formula, space group, theory, mean distance from Al to its 10 nearest neighbours [Å]
Ag2Cu2Al5In3, Fmm2, DFT-r2SCAN, 2.886
orthorhombic In3AlCuAg, I212121, DFT-r2SCAN, 2.974